Calculated properties

Formula & Space group & System & measured & Theory & Remark & Heat of formation [eV atom⁻¹] \\
\hline
PrAlO2S & P4/mmm & - & - & DFT (PBE) & - & -2.33 \\
Mn$_2$CuAl & Pmmm & - & - & DFT-LDA & - & 0.08 \\
Hg2MgSeTe2 & I-4m2 & - & - & SevenNet-l3i5 (machine-learned potential) & - & -0.41 \\
CuAsO$_2$ & P4mm & - & - & DFT (PBEsol) & doubtful & -0.56 \\
Rb$_6$Cl$_5$Br & Cmmm & - & - & PET-OMAD-S (machine-learned potential) & - & -1.92 \\
InNa$_3$Se$_2$ & Pmmm & - & - & PET-OMAD-S (machine-learned potential) & - & -0.59 \\
Zn$_2$Hg$_4$S$_3$Te$_3$ & P3m1 & - & - & PET-MAD-S 1.6 (machine-learned potential) & - & -0.34 \\
ordered Sr$_{0.5}$Ca$_{0.5}$RuO$_3$ & I$\bar{4}$2m & - & - & SevenNet-0 (machine-learned potential) & - & -1.79 \\
Ca2MnVO6 & P4/mmm & - & - & DFT (PBEsol) & - & -2.60 \\
HfTiTaN$_3$ & P$\bar{3}$m1 & P$\bar{3}$m1 site ordering, fraction of unlike pairs = 33% & - & optB88-vdW & doubtful: it includes the strain energy of another functional's geometry & -1.63 \\
wurtzite gallium arsenide & - & - & GaAs (F-43m): formation enthalpy -17 kcal/mol (298 K) & r2SCAN+rVV10 & - & -0.42 \\
AgCuAl$_4$ & P4/mmm & - & - & MACE-MPA-0 (machine-learned potential) & - & 0.11 \\
rock-salt indium monoselenide & Fm$\bar{3}$m & - & InSe (rhombohedral, R3m): formation enthalpy -118 kJ/mol (298 K) & PBE+D3(BJ) & - & -0.45 \\
AgIn & P4/mmm & initial space group Cmmm & - & DFT (PBEsol) & - & 0.00 \\
ordered Mg$_{0.25}$Cd$_{0.5}$Zn$_{0.25}$O & Pm & - & - & DFT (PBEsol) & - & -1.55 \\
Pb3S2Se & Immm & - & - & DFT (PBEsol) & - & -0.55 \\
GeSiAs$_2$O & Cc & - & - & r2SCAN meta-GGA & doubtful: it includes the strain energy of another functional's geometry & -0.59 \\
GeSnO4 & P21/m & - & - & DFT (PBE) & doubtful: it includes the strain energy of another functional's geometry & -1.34 \\
ordered InTe$_{0.5}$Se$_{0.25}$S$_{0.25}$ & P3m1 & - & - & PBEsol+D3 & doubtful: it includes the strain energy of another functional's geometry & -0.38 \\
CsLiH2O2 & Pm & - & - & DFT (PBE) & doubtful: it includes the strain energy of another functional's geometry & -1.32 \\
AuNiPdSn & P3m1 & - & - & DFT (PBE) & - & -0.02 \\
SrZrO3 & P4mm & - & SrZrO3 (Pnma): formation enthalpy -1767.3 kJ/mol (298 K) & DFT (PBE) & - & -3.26 \\
aluminum antimonide (AlSb) & Cmcm & - & AlSb (zincblende, F-43m): formation enthalpy -50.4 kJ/mol (298.15 K) & DFT (PBE) & doubtful: it includes the strain energy of another functional's geometry & 0.02 \\
Sc3Al2N5 & I4/mmm & - & - & DFT (PBE) & - & -1.47 \\